First-principles data

Q: What does r2SCAN give for La3Ga5ZrO14 (P321)?
A: The mean phonon frequency (La) is 125 cm-1, the mean phonon frequency (Ga) is 249 cm-1, the mean phonon frequency (Zr) is 230 cm-1 and the mean phonon frequency (O) is 430 cm-1.

Q: What does r2SCAN+rVV10 give for LiUO2(AsO4)·4H2O (P4/n)?
A: The mean phonon frequency (Li) is 413 cm-1, the mean phonon frequency (U) is 143 cm-1, the mean phonon frequency (H) is 1689 cm-1, the mean phonon frequency (As) is 329 cm-1 and the mean phonon frequency (O) is 411 cm-1.

Q: What does r2SCAN+rVV10 give for MgGa2Te4 (R-3m)?
A: The mean phonon frequency is 133 cm-1, the Debye temperature of the mean phonon frequency is 255 K, the widest phonon gap is 7 cm-1, the zero point energy is 24.7 meV/atom and the isochoric specific heat at 298 K is 0.248 J/(g K).

Task: estimate the r2SCAN+rVV10 result for Ca5Sb3F (I4/mcm).
Answer: mean phonon frequency (Ca) 163 cm-1, mean phonon frequency (Sb) 100 cm-1 and mean phonon frequency (F) 254 cm-1

Task: estimate the r2SCAN+rVV10 result for Ag2ZnSnTeS3 (Cm).
Answer: mean phonon frequency (Ag) 72 cm-1, mean phonon frequency (Zn) 138 cm-1, mean phonon frequency (Sn) 138 cm-1, mean phonon frequency (Te) 110 cm-1 and mean phonon frequency (S) 249 cm-1

Q: What does r2SCAN give for Y2BeO4 (Pnma)?
A: The mean phonon frequency (Y) is 192 cm-1, the mean phonon frequency (Be) is 709 cm-1 and the mean phonon frequency (O) is 431 cm-1.

Task: estimate the r2SCAN+U result for Na2Ni(SeO4)2·2H2O (P-1).
Answer: mean phonon frequency (Na) 161 cm-1, mean phonon frequency (Ni) 212 cm-1, mean phonon frequency (H) 1699 cm-1, mean phonon frequency (Se) 335 cm-1 and mean phonon frequency (O) 448 cm-1

Task: estimate the r2SCAN+U+rVV10 result for Co3TeO8 (R-3m).
Answer: mean phonon frequency 442 cm-1, Debye temperature of the mean phonon frequency 848 K, widest phonon gap 20 cm-1, zero point energy 82.2 meV/atom and isochoric specific heat at 298 K 0.472 J/(g K)

Task: estimate the r2SCAN result for Ba3LaRhO6 (R-3c).
Answer: mean phonon frequency (Ba) 106 cm-1, mean phonon frequency (La) 147 cm-1, mean phonon frequency (Rh) 224 cm-1 and mean phonon frequency (O) 343 cm-1

Q: What does r2SCAN give for YCuO3 (Pnma)?
A: The mean phonon frequency (Y) is 181 cm-1, the mean phonon frequency (Cu) is 273 cm-1 and the mean phonon frequency (O) is 429 cm-1.

Q: What does r2SCAN give for Sr3Mg2Cu2P4 (P-3m1)?
A: The mean phonon frequency (Sr) is 119 cm-1, the mean phonon frequency (Mg) is 262 cm-1, the mean phonon frequency (Cu) is 128 cm-1 and the mean phonon frequency (P) is 241 cm-1.

Q: What does r2SCAN give for La(BF4)3 (P63/m)?
A: The mean phonon frequency (La) is 138 cm-1, the mean phonon frequency (B) is 895 cm-1 and the mean phonon frequency (F) is 349 cm-1.

Task: estimate the r2SCAN result for Rb5SiO4(OH) (C2/m).
Answer: mean phonon frequency (Rb) 88 cm-1, mean phonon frequency (H) 1518 cm-1, mean phonon frequency (Si) 560 cm-1 and mean phonon frequency (O) 367 cm-1

Task: estimate the r2SCAN+U result for Ca2V3O8 (P63).
Answer: mean phonon frequency (Ca) 235 cm-1, mean phonon frequency (V) 278 cm-1 and mean phonon frequency (O) 431 cm-1

Task: estimate the r2SCAN result for Mg2Zn3SeS4 (I-4m2).
Answer: mean phonon frequency (Mg) 265 cm-1, mean phonon frequency (Zn) 145 cm-1, mean phonon frequency (Se) 139 cm-1 and mean phonon frequency (S) 261 cm-1

Task: estimate the r2SCAN result for Zn2GaO2N (Cmc21).
Answer: mean phonon frequency (Zn) 183 cm-1, mean phonon frequency (Ga) 242 cm-1, mean phonon frequency (O) 447 cm-1 and mean phonon frequency (N) 600 cm-1

Task: estimate the r2SCAN+rVV10 result for AsSeI (P21/c).
Answer: mean phonon frequency (As) 147 cm-1, mean phonon frequency (Se) 140 cm-1 and mean phonon frequency (I) 74 cm-1

Task: estimate the r2SCAN+rVV10 result for tetradymite-type Sb2Te2Se (R-3m).
Answer: mean phonon frequency 95 cm-1, Debye temperature of the mean phonon frequency 183 K, widest phonon gap 0 cm-1, zero point energy 17.7 meV/atom and isochoric specific heat at 298 K 0.212 J/(g K)

Task: estimate the r2SCAN result for Pr2Ti2O5S2 (I4/mmm).
Answer: mean phonon frequency (Pr) 141 cm-1, mean phonon frequency (Ti) 295 cm-1, mean phonon frequency (O) 390 cm-1 and mean phonon frequency (S) 251 cm-1

Task: estimate the r2SCAN+U result for Ti2WO6 (C2/m).
Answer: mean phonon frequency (Ti) 292 cm-1, mean phonon frequency (W) 166 cm-1 and mean phonon frequency (O) 441 cm-1

Q: What does r2SCAN give for MgSnTeO6 (P-31c)?
A: The mean phonon frequency (Mg) is 248 cm-1, the mean phonon frequency (Sn) is 212 cm-1, the mean phonon frequency (Te) is 261 cm-1 and the mean phonon frequency (O) is 482 cm-1.

Task: estimate the r2SCAN result for CaMgSn (P4/nmm).
Answer: mean phonon frequency (Ca) 139 cm-1, mean phonon frequency (Mg) 213 cm-1 and mean phonon frequency (Sn) 100 cm-1

Q: What does r2SCAN give for stannite Cu2CdGeSe4 (I-42m)?
A: The mean phonon frequency is 142 cm-1, the Debye temperature of the mean phonon frequency is 273 K, the widest phonon gap is 46 cm-1, the zero point energy is 26.5 meV/atom and the isochoric specific heat at 298 K is 0.303 J/(g K).

Q: What does r2SCAN give for AgIn5O8 (F-43m)?
A: The mean phonon frequency (Ag) is 88 cm-1, the mean phonon frequency (In) is 165 cm-1 and the mean phonon frequency (O) is 412 cm-1.